Calculated properties

* transfer of one hydrogen atom from (CH3)2NNH2* to the surface, leaving CH3N(CH2)NH2*, on Ru(0001) initially covered with 1.9 EtCp groups/nm², surface cell area 1.59 nm²: harmonic transition-state theory on optB88-vdW//rev-vdW-DF2 (remark: the same calculation in rev-vdW-DF2 missed its lab check on clean surfaces' barriers; may be too fast, as any rise to the separated fragments isn't counted) decadic logarithm of the forward rate coefficient in s⁻¹ at 200 °C 5.0, decadic logarithm of the forward rate coefficient in s⁻¹ at 300 °C 6.3, decadic logarithm of the forward rate coefficient in s⁻¹ at 400 °C 7.2
* decomposition of surface-bound CH2CHO to surface-bound CH2CH and oxygen adatom on Mo(110): harmonic transition-state theory on RPBE//rev-vdW-DF2 decadic logarithm of the forward rate coefficient in s⁻¹ at 200 °C 7.1, decadic logarithm of the forward rate coefficient in s⁻¹ at 300 °C 8.2, decadic logarithm of the forward rate coefficient in s⁻¹ at 400 °C 9.0, base-10 logarithm of the per-site reverse rate constant in s⁻¹ at 300 °C and unit coverages -6.4